DFT results

| Crystal | Space group | Case | Theory | Remark | Result |
|---|---|---|---|---|---|
| RbAg2VO4 | I-42m | - | r2SCAN+rVV10 | - | formation energy -1.7 eV per atom |
| Mo1 Si1 Tc2 | Fm3̄m, cubic | hydrogen at an interstitial site (Hᵢ) | revTPSS | in a cell of 16 atoms | binding energy of one added H atom -1.15 eV; volume that one added H atom takes up 3.0 Å³ |
| WCoSi | Ama2 | - | r2SCAN | - | volume 12 Å³ per atom |
| LuAu3O6 | P3121 | - | r2SCAN | - | shear modulus 38 GPa; Young's modulus 101 GPa |